Computed values

[rev-vdW-DF2] Ga3Pd2 (#194): average volume per atom = 17.5 Å^3/atom
[PBEsol] NiMo4Ru (#156), P = 10 GPa: average volume per atom = 13.9 Å^3/atom
[MACE-MPA-0 (machine-learned potential)] YNaRbCsCl6 (#216), biaxially strained by -2.4% in the (001) plane: average volume per atom = 30.8 Å^3/atom
[PET-OMAD-S (machine-learned potential)] AlNb4 (#69), -1.5% uniaxial strain parallel to [001]: average volume per atom = 17.1 Å^3/atom
[r2SCAN] Pb2GeO4 (#139): average volume per atom = 13.6 Å^3/atom
[MACE-MPA-0 (machine-learned potential)] Hf11Ru (Immm), -1.2% biaxial strain in the (010) plane: average volume per atom = 21.3 Å^3/atom
[TM] TaHf3N (#221): average volume per atom = 17.2 Å^3/atom
[OFR2] YGeTaO6 (#102): average volume per atom = 11.8 Å^3/atom